Calculated properties

PET-OMat-S (machine-learned potential) run on tetragonal ordered Hf2Ni2AlSb0.5As0.5 (I-4) finished: Voigt–Reuss–Hill shear modulus = 81.97 GPa, E_VRH = 205.5 GPa, Γ-point frequency of the computational cell's topmost phonon branch = 324.7 cm⁻¹, mixing energy relative to Hf2Ni2AlSb and Hf2Ni2AlAs in the I-42d structure = 7.617 meV atom⁻¹, VRH Poisson's ratio = 0.254, longitudinal acoustic velocity (polycrystalline average) = 5.112 km/s
DFT (r2SCAN) run on NbW3Te8, ultrathin sheet finished: formation enthalpy = -0.17 eV atom⁻¹